First-principles data

crystal  system  method  remark  C_Q(⁶⁷Zn) [MHz]  asymmetry parameter η of the electric field gradient tensor
amorphous InGaZnO4  Zn atom (neighbours O at 1.98, 1.99, 1.99 and 2.05 Å; nearest metal Zn at 3.00 Å; 2.2 Å from the defect) at an O vacancy (charge +2; the missing O was bonded to 1 In, 1 Ga and 2 Zn; nearest metals Ga at 2.0 Å, Zn at 2.1 Å, Zn at 2.2 Å, In at 2.4 Å and Ga at 3.5 Å)  LAK on r2SCAN geometries  such values missed their lab check; a learned potential made the glass  22.7  0.66